Simulation summary

compound, method, remark, standard deviation of the (+1/0) charge transition level over sites [eV], standard deviation of the (0/-1) charge transition level over sites [eV], std. dev. among sites of the +1/0 transition energy level w.r.t. the VBM [eV], std. dev. among sites of the 0/-1 transition energy level w.r.t. the VBM [eV]
N on O's site in amorphous InGaZnO4, DD-PBE0, "a learned potential made the glass; not checked against measurements, and a related check on crystals missed; a single hole may be bound too weakly", 0.39, 0.32, 0.41, 0.33